First-principles data

r2SCAN+rVV10 gives CdY2PbO6 in R3 a calculated band gap of 1.98 eV. HSE predicts that MgScCu2 in Fm-3m has a calculated band gap of 0.00 eV. DSH predicts that BiAs3S6 in Pmc21 has a calculated band gap of 1.61 eV. HSE gives Pb4Cd2SnTe7 in R3m a calculated band gap of 0.36 eV. r²SCAN gives SnCSi in Imm2 (-1.2% biaxial strain parallel to (001)) a calculated band gap of 0.00 eV. AM05+SOC gives MgCdSi2As4 in I-4 a calculated band gap of 1.09 eV. HISS predicts that MgHfP2 in R-3m has a calculated band gap of 0.00 eV. GLLB-SC gives Al2Te5 in Cmc21 (-1% biaxial strain parallel to (001)) a calculated band gap of 1.98 eV. vdW-DF-C09 gives RuO4 in I-42m (at p = 6 GPa) a calculated band gap of 1.63 eV. HSE predicts that K2Ba2BiSb in P-4m2 ((100) biaxial strain, ε∥ = -2.25%, ε⊥ = 0) has a calculated band gap of 1.53 eV. v2-sregTM predicts that Sn2WMoTe8 in P3m1 has a calculated band gap of 0.00 eV. HSE predicts that BeZnSTe in R3m (-0.8% axial strain in the [0001] direction) has a calculated band gap of 1.82 eV. GFN1-xTB (tight binding) predicts that PbGe7 in P-4m2 has a calculated band gap of 0.00 eV. MS-B86bl predicts that MgAlSiN3 in P21 has a calculated band gap of 4.38 eV. HSE predicts that Rb2SiF2Cl4 in C2/m has a calculated band gap of 5.89 eV. HSE gives AcCuF6 in C2/m (at p = 2.5 GPa) a calculated band gap of 3.98 eV. HSE gives CdSnO3 in Cmcm (lattice fixed to that of SrSnO3) a calculated band gap of 1.71 eV. When unstrained CdSnO3 (perovskite) is measured, the band gap is 3.0 eV. DFT-LDA gives Cu2Al2S2TeSe in P1 a calculated band gap of 1.30 eV. HSE gives Fe2Pt3Ni in C2/m a calculated band gap of 0.00 eV. LAK predicts that Zr2ZnIn in Pmmm has a calculated band gap of 0.00 eV. GW (G₀W₀@HSE06) gives K2CaZrS4 in P2/m a calculated band gap of 2.89 eV. HSE predicts that Cd2Zn3Se3Te2 in R3m (+1% biaxial strain parallel to (11-20)) has a calculated band gap of 0.81 eV. HISS+SOC predicts that Ba2SbZnN in P4/mmm has a calculated band gap of 0.00 eV. r2SCAN+D3(BJ)-ATM predicts that Li2CdI4 in P-42m has a calculated band gap of 3.07 eV. GGA-PBEsol gives W in Ibam a calculated band gap of 0.00 eV. Experimentally, W (phase not stated) has a band gap of 0 eV (a metal, no gap). HSE predicts that CoSb3 skutterudite (at p = 1 GPa) has a calculated band gap of 0.69 eV. In the lab, CoSb3 (skutterudite, Im-3) at ambient pressure shows a band gap of 0.2 eV (approximate value). N12 gives Y2CdCu in P4/mmm a calculated band gap of 0.00 eV. r2SCAN+SOC predicts that KAgZn3O4 in Cm (+1.6% biaxial strain parallel to (010)) has a calculated band gap of 0.63 eV. r2SCAN+rVV10 gives Zn7S4Te3 in R3m a calculated band gap of 0.61 eV. optB88-vdW predicts that Sc2InN3 in I4/mmm (at p = 20 GPa) has a calculated band gap of 0.44 eV. r2SCAN+D4 predicts that H2InI2Br3 in P1 has a calculated band gap of 2.88 eV. HSE predicts that SrAl4O7 in C2/c (-1% biaxial strain parallel to (001)) has a calculated band gap of 5.66 eV. Experimentally, SrAl4O7 (C2/c) has an optical gap of 5.11 eV (powder, doped with 15% Dy3+, combustion synthesis, UV absorption).